DFT results

Task: estimate the r²SCAN+U result for the (112̄0) surface plane of rhombohedral La₂MgVO₆ (#148) (terminated by O over O and O).
Answer: position of filled surface states above the valence band edge 0.18 eV and directionally averaged tensile surface stress 1.3 N/m

Task: estimate the r2SCAN result for the (100) surface plane of cubic Mg₄P₆N₁₂Se (#217) (terminated by half a layer of P over 2 Mg).
Answer: position of filled surface states above the valence band edge 1.35 eV, bulk CBM minus lowest unoccupied surface-state energy 2.99 eV and directionally averaged tensile surface stress 3.0 N/m

Q: What does r2SCAN give for the (112) surface plane of Ruddlesden–Popper Ba₃Sn₂O₇ (terminated by Ba (out of BaO) over O (out of BaO) and 2 O)?
A: The position of filled surface states above the valence band edge is 0.33 eV and the directionally averaged tensile surface stress is 0.8 N/m.

Q: What does r2SCAN give for the (112̄) surface plane of monoclinic SrHf(AsO₄)₂ (#12) (terminated by O over O and O)?
A: The position of filled surface states above the valence band edge is 0.49 eV and the directionally averaged tensile surface stress is 0.8 N/m.

Q: What does r2SCAN give for the (010) surface plane of orthorhombic Mg₂GaSbN₄ (#31) (terminated by Mg₂N₂ over GaSbN₂)?
A: The position of filled surface states above the valence band edge is 0.11 eV and the directionally averaged tensile surface stress is -0.3 N/m.

Task: estimate the r2SCAN result for the (100) surface of Sr2YInS5 (Cmc21) (ending in Sr2YInS5 over Sr2YInS5).
Answer: position of filled surface states above the valence band edge 0.37 eV, bulk CBM minus lowest unoccupied surface-state energy 0.18 eV and directionally averaged tensile surface stress -0.2 N/m

Q: What does r2SCAN give for the (100) surface plane of orthorhombic MgV₂O₆ (#38) (terminated by half a layer of VO over 2 O)?
A: The position of filled surface states above the valence band edge is 0.19 eV and the directionally averaged tensile surface stress is 0.5 N/m.

Q: What does r2SCAN give for the (102̄) surface plane of monoclinic CsCN₅ (#14) (terminated by half a layer of N over N)?
A: The position of filled surface states above the valence band edge is 1.59 eV and the directionally averaged tensile surface stress is 0.3 N/m.

Task: estimate the r2SCAN result for the (101) surface plane of triclinic Ca₅(AsO₄)₃F apatite (terminated by half a layer of O over Ca, half a layer of O and O).
Answer: position of filled surface states above the valence band edge 0.33 eV, bulk CBM minus lowest unoccupied surface-state energy 0.14 eV and directionally averaged tensile surface stress -0.6 N/m

Q: What does r²SCAN+U give for the (112̄3) surface plane of rhombohedral Na₂Mn₃Cl₈ (#166) (terminated by 0.5 Cl (out of 2 Cl) over half a layer of Mn, 1.5 Cl (out of 2 Cl) and Cl)?
A: The position of filled surface states above the valence band edge is 0.37 eV and the directionally averaged tensile surface stress is 0.2 N/m.

Task: estimate the r2SCAN result for the (111) surface plane of double perovskite Sr₂AlTaO₆ (terminated by half a layer of Al over SrO₃).
Answer: position of filled surface states above the valence band edge 0.12 eV, bulk CBM minus lowest unoccupied surface-state energy 0.91 eV and directionally averaged tensile surface stress -2.4 N/m

Q: What does r2SCAN give for the (131) surface of Sr5CaO6 (C2/m) (ending in Sr5CaO6 over Sr5CaO6)?
A: The position of filled surface states above the valence band edge is 0.24 eV, the bulk CBM minus lowest unoccupied surface-state energy is 0.57 eV and the directionally averaged tensile surface stress is 1.7 N/m.

Q: What does r²SCAN+rVV10 give for the (110) surface of Ca2GeS4 (Pnma) (ending in S over S)?
A: The position of filled surface states above the valence band edge is 1.84 eV, the bulk CBM minus lowest unoccupied surface-state energy is 0.13 eV and the directionally averaged tensile surface stress is 0.4 N/m.

Task: estimate the r²SCAN+U result for the (010) surface plane of orthorhombic BaCrF₅ (#19) (terminated by half a layer of F over BaCrF, F, half a layer of F and F).
Answer: position of filled surface states above the valence band edge 0.70 eV, bulk CBM minus lowest unoccupied surface-state energy 0.73 eV and directionally averaged tensile surface stress 0.5 N/m

Q: What does r2SCAN give for the (101̄0) surface plane of hexagonal LiMg₄Os₂H₁₃ (#194) (terminated by half a layer of Mg₄H₆ over 4 H)?
A: The position of filled surface states above the valence band edge is 0.10 eV, the bulk CBM minus lowest unoccupied surface-state energy is 0.34 eV and the directionally averaged tensile surface stress is 0.7 N/m.

Q: What does r2SCAN give for the (001) surface plane of orthorhombic Ba₆Bi₂Te₃O₁₈ (#71) (terminated by 2 O over BiTeO₂)?
A: The position of filled surface states above the valence band edge is 0.24 eV, the bulk CBM minus lowest unoccupied surface-state energy is 0.34 eV and the directionally averaged tensile surface stress is 0.2 N/m.

Q: What does r2SCAN give for the (010) surface plane of triclinic ZnP₄O₁₁ (#2) (terminated by half a layer of O over O, half a layer of O and P₂O₂)?
A: The position of filled surface states above the valence band edge is 1.16 eV and the directionally averaged tensile surface stress is 0.4 N/m.

Q: What does r2SCAN give for the (001) surface plane of monoclinic AgVTeO₅ (#14) (terminated by half a layer of O over Te, Ag, O, O, O, V, half a layer of O and 2 O)?
A: The position of filled surface states above the valence band edge is 0.25 eV and the directionally averaged tensile surface stress is 0.0 N/m.

Q: What does r²SCAN+U give for the (11-2) surface of Sr2Co(BO3)2 (C2/m) (ending in O over O and Sr)?
A: The position of filled surface states above the valence band edge is 0.13 eV and the directionally averaged tensile surface stress is 0.8 N/m.

Q: What does r2SCAN give for the (011) surface plane of monoclinic MgSn₂F₆ (#14) (terminated by Sn over F)?
A: The position of filled surface states above the valence band edge is 0.65 eV, the bulk CBM minus lowest unoccupied surface-state energy is 0.10 eV and the directionally averaged tensile surface stress is 0.6 N/m.

Task: estimate the r2SCAN result for the (112̄2) surface plane of trigonal SrGeWO₆ (#149) (terminated by half a layer of O over O, half a layer of O and SrGeW).
Answer: position of filled surface states above the valence band edge 0.75 eV and directionally averaged tensile surface stress 0.8 N/m

Q: What does r2SCAN give for the (0001) surface plane of rhombohedral Ba₂MgB₆O₁₂ (#148) (terminated by Ba over B₃O₆)?
A: The position of filled surface states above the valence band edge is 0.18 eV and the directionally averaged tensile surface stress is 0.3 N/m.

Q: What does r2SCAN give for the (001) surface of BaP2O6 (P21/c) (ending in O over P)?
A: The position of filled surface states above the valence band edge is 0.58 eV and the directionally averaged tensile surface stress is 1.0 N/m.

Q: What does r²SCAN+U give for the (10-12) surface of SrCaVF6 (P-31c) (ending in 2 F over F)?
A: The position of filled surface states above the valence band edge is 0.29 eV and the directionally averaged tensile surface stress is 0.5 N/m.